{"formula": "Ir2Pd2Co3NiSi4", "sg": "Fmm2", "xc": "r2SCAN+rVV10", "volume [Å³ per atom]": 12}
{"formula": "LuCl2Br", "sg": "C2/m", "xc": "LDA", "volume [Å³ per atom]": 28}
{"formula": "MnNiSeS3", "sg": "Cm", "xc": "rev-vdW-DF2", "volume [Å³ per atom]": 17}
{"formula": "InSnSe3", "sg": "P-31m", "xc": "rVV10", "volume [Å³ per atom]": 29}
{"formula": "PtCo2Cu2Al5", "sg": "C2/m", "xc": "r²SCAN", "volume [Å³ per atom]": 13}
{"formula": "SnGe2Se2Te", "sg": "Cmc21", "xc": "PBEsol", "volume [Å³ per atom]": 26}
{"formula": "Y2ScIrGa3SnGe", "sg": "Pm", "xc": "r2SCAN+SOC", "volume [Å³ per atom]": 20}
{"formula": "Zn2SiGeAs4", "sg": "Ama2", "xc": "PBEsol", "volume [Å³ per atom]": 22}
{"formula": "anti-CdI2-type Ti2O", "sg": "P-3m1", "xc": "PBEsol", "volume [Å³ per atom]": 12}
{"formula": "TiNi2Cu", "sg": "Pmmn", "xc": "r²SCAN", "volume [Å³ per atom]": 12}
{"formula": "Hf3TiS5Se3", "sg": "Cm", "xc": "rVV10", "volume [Å³ per atom]": 23}
{"formula": "CoPtNi2", "sg": "I4/mmm", "xc": "PBEsol", "volume [Å³ per atom]": 12}